{"formula": "the gas-phase dissociative electron attachment e⁻ + BCl2(Me-amd) → BCl(Me-amd)⁻ + Cl", "case": "Me-amd: N,N'-dimethylacetamidinato", "xc": "ωB97M-V//ωB97X-D3(BJ)", "remark": "not checked against measurements", "0 K thermochemical limit for the reaction [eV]": 3.99}
{"formula": "interstitial C at the 52.2° Σ75 asymmetric GB in bcc Mo with (3 -4 0)/(2 -11 10) planes", "case": "site no. 87 of 140 in order of increasing energy from a machine-learning potential, 0.67 solutes per nm²", "xc": "LAK + Landauer transport", "remark": "the same calculation in r2SCAN missed its lab check on pure metals' clean boundaries", "ΔRA relative to the clean boundary [fΩ m²]": 0.041, "resistance-area product [fΩ m²]": 1.04, "mean reflection coefficient for electrons arriving from the (3 -4 0) grain [%]": 54.5, "mean reflection coefficient for electrons arriving from the (2 -11 10) grain [%]": 53.8, "ballistic Landauer conductance per unit area [×10¹⁵ S/m²]": 0.5210}
{"formula": "gas-phase ion-pair formation e⁻ + Ga(allyl)Me → GaMe⁺ + allyl⁻ + e⁻", "xc": "PBE0-D3(BJ)//ωB97X-D3(BJ)", "remark": "not checked against measurements", "0 K thermochemical limit for the reaction [eV]": 8.14}
{"formula": "Pca2_1 Hf0.5Zr0.5O2 (100) slab in vacuum (6 cation layers)", "case": "alternating hafnium and zirconium planes, polar along c, strained -1.5% in both in-plane directions, both faces bare", "xc": "HSE06 on r2SCAN+rVV10 geometries", "remark": "this method missed its lab check; the k-mesh can miss a band edge", "ionization energy from the bulk VBM at the positive polar surface [eV]": 8.65, "bulk-referenced ionization potential of the negatively polarized surface [eV]": 8.85}
{"formula": "Si(110), with one H on each top Si atom", "case": "recoil ejection of H from the surface, kick along the outward normal to the H atom, which has 1 H-Si bond to the surface and is outermost, 1.25 nm² cell at 0 K, one trajectory after a recoil of 3.803 eV", "xc": "r2SCAN molecular dynamics", "restoring force on the hydrogen atom at t = 2.09 fs [eV/Å]": 2.70, "restoring force on the hydrogen atom at t = 4.69 fs [eV/Å]": 2.43, "restoring force on the hydrogen atom at t = 8.37 fs [eV/Å]": 0.98, "restoring force on the hydrogen atom at t = 13.33 fs [eV/Å]": 0.45}
{"formula": "amorphous indium-gallium oxide (2:1 In:Ga)", "case": "O atom (bonded to 3 Ga; to 1 In and 2 Ga without the defect; 3.14 Å from the defect) at interstitial H (charge -1; as a hydroxyl; nearest metals Ga at 2.4 Å, In at 2.7 Å, In at 2.8 Å, In at 2.8 Å and In at 3.2 Å)", "xc": "DFT-r2SCAN", "remark": "not checked against measurements; a learned potential made the glass; it may ionize in a larger cell; metals trap two of the electrons, and in HSE06 such forms are almost never as stable as charge +1; without the cell's charged background, about 0.2 eV higher per unit of positive charge; with the core hole its sign may differ", "initial-state O 1s core-level binding energy shift relative to the O average in the defect-free film [eV]": 0.48, "defect-induced initial-state shift in the O 1s binding energy of the same atom [eV]": 0.35}
{"formula": "the reaction cyclo[CCH(O)CH2CH2CCHCHCH]* → cyclo[C(O)CCHCHCHCCH2CH2]* + H* on Rh(211)", "xc": "rev-vdW-DF2", "remark": "this method missed its lab check", "energy barrier for the surface reaction from the adsorbed initial state [eV]": 0.58}
{"formula": "gas-phase abstraction Cu(iPr-amd) + OH → Cu(CH3CH(CH3)NC(CH2)NCH(CH3)CH3) + H2O", "case": "iPr-amd: N,N'-diisopropylacetamidinate", "xc": "r2SCAN-D4//ωB97X-D3(BJ)", "remark": "the same calculation in ωB97M-V missed its lab check on transition metals' reaction enthalpies", "H(products) − H(reactants) at 298 K [kJ mol⁻¹]": -101.0}
{"formula": "SiH4 adsorbate on hydroxylated monoclinic HfO2(-111) with surface densities of 2.3 nm⁻² terminal OH, 2.3 nm⁻² bridging OH and 2.3 nm⁻² H2O", "case": "non-dissociative adsorption, θ = 0.76 nm⁻²", "xc": "r2SCAN+rVV10", "remark": "not checked against measurements", "adsorption energy E_ads (negative = exothermic) [eV]": -0.38}
{"formula": "gas-phase dissociation W(vinyl)F5⁺ (rearranged) → W(vinyl)F4⁺ + F", "xc": "ωB97M-V//ωB97X-D3(BJ)", "remark": "not checked against measurements", "reaction energy for dissociation at 0 K [eV]": 3.20}
{"formula": "a-SiO2 with 4.1 OH/nm²", "case": "etch step (*O)3Si(OH) + HF(g) → (*O)2SiF(OH) + *OH (HF breaking the Si-O back bond, with a neighbouring group of the surface as the proton's relay), at one SiO₄ unit with initial-state Si–O distances of 1.60, 1.63, 1.64 and 1.64 Å, lateral cell area 1.45 nm²", "xc": "rev-vdW-DF2//r2SCAN+rVV10", "remark": "not checked against measurements; one patch of a glass that a learned potential made; one site of one small amorphous model; the surface is metastable, as it has a lower form", "adsorption energy E_ads prior to reaction, with negative values for exothermic adsorption [eV]": -0.56}
{"formula": "β-Si3N4", "case": "Rh interstitial, lowest-energy configuration for each charge state", "xc": "DFT-r2SCAN", "remark": "the supercell may bias an open shell's anisotropy; not checked against measurements", "rate of change of the formation energy with equibiaxial tensile strain in (001), charge +1, Fermi level at the top of the valence band [meV/%]": -80, "strain derivative of the defect formation energy under uniaxial tension along [100], charge state +1, Fermi level at the VBM [meV/%]": -23}
{"formula": "AlSb", "case": "substitutional P impurity at the Al site", "xc": "DFT-HSE06", "nearest-neighbour distance dNN of P (neighbour: Sb), charge +2 [Å]": 2.63, "Δr(P) from the lattice site, q = +2 [Å]": 0.03, "nearest-neighbour distance dNN of P (neighbour: Sb), charge -1 [Å]": 2.58, "Δr(P) from the lattice site, q = -1 [Å]": 1.37}
{"formula": "aqueous-phase oxidation of Ga(OH)2(H2O)-AsH2 (a model cluster for GaAs) with H2O2 at the Ga-As bond", "case": "multistep oxidation in 1 M etchant with 4 extra explicit solvent waters", "xc": "PBE0-D3(BJ)/SMD//B3LYP-D4", "remark": "this method missed its lab check; includes the metal's uptake of water; the metal may hold too few waters", "Gibbs free energy of the reactant complex relative to the separated reactants at 25 °C [kJ mol⁻¹]": -14.3, "Gibbs energy of the first transition state relative to the separated reactants (As-O forms, O-O breaks and 2 H transfers, 25 °C) [kJ/mol]": 75.8, "Gibbs energy of the first intermediate relative to the separated reactants (with the bond whole and no new group other than water on the metal after the oxidant has split, 25 °C) [kJ/mol]": -255.3, "free energy of the second transition state (2 hydrogen transfers) with respect to the isolated reactants at 25 °C [kJ mol⁻¹]": -255.5, "Gibbs energy of the second intermediate relative to the separated reactants (with the bond whole and no new group other than water on the metal after the oxidant has split, 25 °C) [kJ/mol]": -279.1, "Gibbs energy of the third transition state relative to the separated reactants (Ga-O forms and Ga-As breaks, 25 °C) [kJ/mol]": -263.6}
{"formula": "unmodified TiN (100) surface", "case": "ordered monolayer of the thiol C12H10S (R-SH → RS* + ½ H2, R = biphenyl-4-yl), areal density 3.74 nm⁻², 1-molecule supercell", "xc": "rev-vdW-DF2", "remark": "this kind of calculation missed its lab check; such changes were mostly too negative", "coating-induced work function change [eV]": 0.82}
{"formula": "perovskite-type SrTiO3 in which indium replaces 1 of the titanium atoms and fluorine replaces 1 of the oxygen atoms in 8 formula units", "case": "stress-free P1 structure, lowest-energy arrangement identified", "xc": "r2SCAN+rVV10", "remark": "not checked against measurements", "average bond length at the Sr sites [Å]": 2.717, "shortest nearest-neighbour bond length at Sr sites [Å]": 2.484, "effective coordination number (ECN) of strontium": 10.5, "Δr_max(Sr) from the ideal site [Å]": 0.15, "average bond length at the Ti sites [Å]": 1.946, "shortest nearest-neighbour bond length at Ti sites [Å]": 1.789}